DFT results

hexagonal Na<sub>2</sub>CO<sub>3</sub>
functional: r2SCAN
ΔE<sub>f</sub>: -1.88 eV/atom
measured: Na2CO3 (C2/m): formation enthalpy = -1131 kJ/mol, or -1.954 eV/atom (298 K)